With rev-vdW-DF2, we obtain for a single Hf-for-Zr substitution 4.6 Å under the terminating Si plane of ZrSi<sub>2</sub>(021) (axes c < a < b) a z(Hf) − z(top atoms of clean surface) of -4.63 Å, an off-center displacement of Hf of 0.00 Å, a closest hafnium–silicon contact distance of 2.70 Å, a Bader effective charge of Hf of 1.28 e and a largest host-lattice atomic displacement u<sub>max</sub> of 0.02 Å.